DFT results

Within rev-vdW-DF2, NH2 on Rh(211) with 1.7 hfac nm⁻² preadsorbed (1.78 nm² cell, hfac: hexafluoroacetylacetonate) (remark: this method missed its lab check on clean surfaces; the layer has a lower arrangement that the search missed; the search may have missed a lower arrangement of the layer; the clean surface's cell may differ in width) is found to have a ΔE_ads relative to the clean surface (positive = weaker adsorption) of -0.09 eV. Ru(CH3)Cp(CO)2 adsorbed on Ru(0001) precovered with 10.1 H per nm² (lateral cell area: 1.59 nm²) was studied in RPBE//rev-vdW-DF2 (remark: the same calculation in rev-vdW-DF2 missed its lab check on clean surfaces; it may split as it lands; the search may have missed a lower arrangement of the layer), where its ΔE_ads relative to the clean surface (positive = weaker adsorption) equals 0.37 eV. Within r²SCAN+rVV10//rev-vdW-DF2, Co(CH2CHCH2)(CO)3 adsorbed on Co/Si-terminated CoSi(100) precovered with 5.1 CH3 per nm² (1.56 nm² cell) (remark: the same calculation in rev-vdW-DF2 missed its lab check on clean surfaces; the energy of spin polarization is rev-vdW-DF2's; an adsorbed state may be short-lived; the slab's lower magnetic state isn't used) is found to have a ΔE_ads relative to the clean surface (positive = weaker adsorption) of 1.03 eV. Within rev-vdW-DF2, MoCl5* on H-precovered Mo(321), 10.8 H nm⁻² (lateral cell area: 1.11 nm²) (remark: this method missed its lab check on clean surfaces; it may split as it lands; an adsorbed state may be short-lived) is found to have a ΔE_ads relative to the clean surface (positive = weaker adsorption) of 1.60 eV. Within RPBE//rev-vdW-DF2, AlH3(N(CH3)3) adsorbed on Al-terminated θ-CuAl2(001) precovered with 3.3 (Cp) per nm² (lateral cell area: 1.83 nm²) (remark: the same calculation in rev-vdW-DF2 missed its lab check on clean surfaces; the surface itself rearranges; an adsorbed state may be short-lived; the search may have missed a lower arrangement of the layer; the clean surface's cell may differ in width) is found to have a ΔE_ads relative to the clean surface (positive = weaker adsorption) of 1.29 eV.